First-principles data

LaTiCrAl20 (Fd-3m), random alloy | r²SCAN | ΔHf: -0.19 eV atom⁻¹
perovskite SrCoO₃ | r²SCAN | ΔHf: -1.94 eV atom⁻¹